Crystal & Symmetry & System & Method & Remark & Surface energy [J/m2] & measured \\
\hline
ZrO2 & P42/nmc & (001) surface & r2SCAN+rVV10 & - & 1.66 & ZrO2 (tetragonal, P42/nmc): mean surface energy = 0.9 J/m² (powder, nanostructure, surface enthalpy, nanocrystalline, area from XRD crystallite size, oxide melt solution calorimetry) \\
monoclinic NbIrTe$_4$ (201) surface & P2/m, #10 & - & r2SCAN+rVV10 & perhaps lowered by a distortion & 0.15 & - \\
olivine-type CaMgGeO$_4$ (100) surface & - & - & DFT (r2SCAN) & - & 1.11 & - \\
tetragonal WCr$_2$ (101) surface & I4/mmm, #139 & - & DFT (r2SCAN) & - & 3.18 & - \\
tetragonal V$_2$RhIr$_5$ (111) surface & P4/mmm, #123 & - & DFT (r2SCAN) & - & 3.01 & - \\
cubic Nb$_6$RuPd (210) surface & Pm-3, #200 & - & DFT (r2SCAN) & - & 2.60 & - \\
NaGeAs & P63mc & (10-12) surface & DFT (r2SCAN) & may be polar & 0.66 & - \\
2H-AgGaO$_2$ (10-10) surface & P6$_3$/mmc, #194 & - & r2SCAN+U+rVV10 & - & 1.08 & - \\
cubic OsSi (100) surface & Pm-3m, #221 & - & DFT (r2SCAN) & - & 2.01 & - \\
tetragonal Cu$_3$GeS$_4$ (111) surface & I-42m, #121 & - & DFT (r2SCAN) & - & 0.62 & - \\
tetragonal Mo$_8$ClF$_{47}$ (211) surface & I4mm, #107 & - & r2SCAN+rVV10 & - & 0.02 & - \\
tetragonal sodium mercury tin telluride Na2HgSnTe4 & I-4, no. 82 & (001) surface plane & r2SCAN+rVV10 & - & 0.32 & - \\
tetragonal ordered Mg$_{0.75}$Hg$_{0.25}$S (101) surface & I-42m, #121 & - & r2SCAN+rVV10 & - & 0.82 & - \\
hexagonal HfRe$_2$ (10-12) surface & P6$_3$/mmc, #194 & - & DFT (r2SCAN) & - & 3.12 & - \\
orthorhombic Cs$_2$TiS$_3$ (311) surface & Cmcm, #63 & - & r2SCAN+rVV10 & - & 0.32 & - \\
hexagonal CuSb (0001) surface & P6$_3$/mmc, #194 & - & DFT (r2SCAN) & - & 0.54 & - \\
orthorhombic FeIr$_2$ (001) surface & Immm, #71 & - & DFT (r2SCAN) & - & 2.70 & - \\
tetragonal TiPd$_2$ (103) surface & I4/mmm, #139 & - & DFT (PBEsol) & - & 1.96 & - \\
monoclinic Hg$_3$SeS$_2$ (13-3) surface & Cc, #9 & - & DFT (r2SCAN) & - & 0.23 & - \\
tetragonal AgCu$_2$SbS$_4$ (001) surface & I-42m, #121 & - & DFT (r2SCAN) & - & 0.34 & - \\
monoclinic Pb$_3$GeO$_5$ (101) surface & P2$_1$, #4 & - & r2SCAN+rVV10 & - & 0.48 & - \\
monoclinic ordered Hf$_{0.5}$Ti$_{2.5}$N$_2$ (100) surface & C2/m, #12 & - & r2SCAN+rVV10 & - & 1.97 & - \\
fluorite-type PtSn$_2$ (111) surface & - & - & DFT (r2SCAN) & - & 0.56 & - \\
orthorhombic MgRu$_5$Ga$_6$ (100) surface & Immm, #71 & - & DFT (r2SCAN) & - & 1.56 & - \\
hexagonal CsK$_2$ (10-10) surface & P6$_3$/mmc, #194 & - & r2SCAN+rVV10 & - & 0.12 & - \\
trigonal TlBi$_2$O$_6$ (0001) surface & P-31m, #162 & - & DFT (r2SCAN) & - & 0.21 & - \\
orthorhombic Sc$_5$SbAs$_2$ (011) surface & Pnma, #62 & - & r2SCAN+rVV10 & - & 1.16 & - \\
Ni8GaAs2 & Immm & (123) surface, no spin & r2SCAN+rVV10 & - & 1.80 & - \\
tetragonal Cs$_3$PdBr$_5$ (110) surface & P4/mbm, #127 & - & r2SCAN+rVV10 & - & 0.23 & - \\
monoclinic Sr$_8$Ga$_8$O$_{19}$ (010) surface & Cm, #8 & - & DFT (r2SCAN) & - & 1.48 & - \\
trigonal Hf$_2$O (11-22) surface & P-31m, #162 & - & r2SCAN+rVV10 & - & 2.28 & - \\
monoclinic Bi$_8$NiAl$_7$(BO$_3$)$_{16}$ (201) surface & C2, #5 & - & DFT (r2SCAN) & may be polar & 1.02 & - \\